Calculated properties

CuAu2SbO4 (P1), (001) surface by r2SCAN → E_surf 0.4 J m-2
(111) LiNdO2 surface (P21/c) by r2SCAN → E_surf 1.1 J m-2
(331) Li2PtGa surface (F-43m) by r2SCAN → E_surf 1.0 J m-2
(105) YFe2B2 surface (I4/mmm) by r2SCAN → E_surf 2.2 J m-2
(100) Rh16TaW7O48 surface (Fmmm) by r2SCAN → E_surf 1.4 J m-2
(112) Cu4ZrTe4 surface (I-42m) by r2SCAN → E_surf 0.5 J m-2
(110) Zn2InPN4 surface (Pmn21) by r2SCAN+rVV10 → E_surf 1.7 J m-2
(011) ZnGa2Ge3Te2 surface (C2) by r2SCAN → E_surf 0.6 J m-2